compound & space group & theory & result & expt. \\
\hline
CrSbSe4 & P2/m & r2SCAN+rVV10 & ρ 5.72 g/cm3; ΔE vs. competing phases 17 meV/atom; E_coh 3.36 eV atom⁻¹; total density of states (TDOS) at EF 0.20 per eV per atom & - \\
AlNbBr₈ & Cmcm, #63 & r2SCAN+rVV10 & ρ 3.99 g/cm3; ΔE vs. competing phases 2 meV/atom; E_coh 3.34 eV atom⁻¹ & - \\
CaCu5-type SrPt₅ & - & r2SCAN meta-GGA & ρ 15.75 g/cm3; ΔE vs. competing phases -47 meV/atom; E_coh 5.63 eV atom⁻¹; total density of states (TDOS) at EF 0.50 per eV per atom & density = 16.14 g/cm³ (Cu5Ca type) \\
La₃Ir₂ & R-3, #148 & DFT (PBEsol) & ρ 10.41 g/cm3; ΔE vs. competing phases 0 meV/atom; total density of states (TDOS) at EF 0.79 per eV per atom & - \\
stannite Cu₂HgSnSe₄ & I-42m, #121 & r2SCAN meta-GGA & ρ 6.41 g/cm3; ΔE vs. competing phases -1 meV/atom; E_coh 3.04 eV atom⁻¹; total density of states (TDOS) at EF 0.01 per eV per atom & density = 6.47 g/cm³ (tetragonal, experimental density) \\
Cs₂SmF₅ & Pnma, #62 & r2SCAN meta-GGA & ρ 5.09 g/cm3; ΔE vs. competing phases -18 meV/atom & - \\
Mg2CrIr5B2 & P4/mbm & r2SCAN meta-GGA & ρ 13.92 g/cm3; ΔE vs. competing phases -12 meV/atom; E_coh 5.95 eV atom⁻¹; total density of states (TDOS) at EF 0.20 per eV per atom & - \\
CaMgS2 & R-3m & r2SCAN meta-GGA & ρ 2.63 g/cm3; ΔE vs. competing phases 28 meV/atom; E_coh 4.47 eV atom⁻¹ & - \\
Ba₂ZnGa & P2₁/m, #11 & r2SCAN meta-GGA & ρ 4.94 g/cm3; ΔE vs. competing phases 6 meV/atom; E_coh 2.43 eV atom⁻¹; total density of states (TDOS) at EF 0.71 per eV per atom & - \\
Mg₃In₂S₆ & C2, #5 & r2SCAN meta-GGA & ρ 3.70 g/cm3; ΔE vs. competing phases 59 meV/atom; E_coh 3.73 eV atom⁻¹ & - \\
Ga₂O₃ & Cc, #9 & r2SCAN+rVV10 & ρ 4.60 g/cm3; ΔE vs. competing phases 195 meV/atom; E_coh 4.87 eV atom⁻¹ & Ga2O3 (C2/m): cohesive energy = 4.94 eV per atom (heats of formation); Ga2O3 (corundum, R-3c): density = 6.44 g/cm³ (calculated from unit cell) \\
Al₄CON₂ & I-42m, #121 & r2SCAN+rVV10 & ρ 3.17 g/cm3; ΔE vs. competing phases 77 meV/atom; E_coh 5.93 eV atom⁻¹ & - \\
Mg₃V₂O₈ & C2/m, #12 & r2SCAN meta-GGA & ρ 3.21 g/cm3; ΔE vs. competing phases 118 meV/atom; E_coh 5.58 eV atom⁻¹ & Mg3V2O8 (orthorhombic, Cmce): density = 3.473 g/cm³ (calculated crystallographic density) \\
Tl₄Nb₄O₁₃ & Pmma, #51 & r2SCAN+rVV10 & ρ 7.82 g/cm3; ΔE vs. competing phases -2 meV/atom; E_coh 5.79 eV atom⁻¹ & - \\
Ba₃(PO₄)₂ & R-3m, #166 & r2SCAN meta-GGA & ρ 5.22 g/cm3; ΔE vs. competing phases -143 meV/atom; E_coh 5.87 eV atom⁻¹ & density = 5.25 g/cm³ \\
DyTaO4 & C2/c & r2SCAN meta-GGA & ρ 9.23 g/cm3; ΔE vs. competing phases -67 meV/atom & - \\